First-principles data

Te4 V1 Zr1, neutral Te-site vacancy (next to 1 V and 2 Zr) in a sheet, 36-atom cell | r2SCAN+rVV10 (remark: doubtful) | work function: 5.29 eV
Nb7 Rh6(10-11) (R-3m), 8.9 Å film | DFT (r2SCAN) | work function: 4.23 eV
CoTe (P4/nmm), sheet, 2 layers | hybrid DFT (HSE06) | work function: 4.39 eV
Y3Ni2CuAl3 (P-62m), (10-10) surface, 12.1 Å film | vdW-DF3-opt2 | work function: 3.32 eV
Al1 La2 Ru2(100) (Immm), 4.0 Å film | DFT (r2SCAN) | work function: 2.77 eV
Au2 Ni1 Sn4(110) (C2/m), 7.7 Å film | DFT (PBEsol) | work function: 4.36 eV
As1 P1 Rh1(001) (P2<sub>1</sub>/c), 11.0 Å film | DFT (PBEsol) | work function: 4.90 eV
Cu3 Ni1 Sc4(110) (P4/mmm), 6.7 Å film | DFT (r2SCAN) | work function: 3.45 eV
Bi2 Si1 Ti4, film with its surfaces parallel to the (101) planes, about 9 Å thick (on the ordered crystal's own axes) | GAM | work function: 3.61 eV
B2 Fe1 Mn1(010) (Amm2), 5.8 Å film | DFT (PBEsol) | work function: 4.72 eV
Ca1 Pd2 Zn2(100) (I4/mmm), 6.1 Å film | DFT (PBEsol) | work function: 3.92 eV
La2 Sc1 Zn1(110) (P4mm), 7.5 Å film | DFT (r2SCAN) | work function: 2.97 eV
La3Co (Pnma), (100) surface, 10.4 Å film | DFT (r2SCAN) | work function: 2.95 eV
WRu4Al3 (I4/mmm), (100) surface, 10.6 Å film | BEEF-vdW | work function: 5.05 eV
C1 N2 Nb3(10-10) (P-62m), 8.9 Å film | DFT (PBEsol) | work function: 3.98 eV
As2 S1 Sc3, film with its surfaces parallel to the (10-10) planes, about 10 Å thick ({211} on the underlying cubic axes) | EV93 | work function: 3.51 eV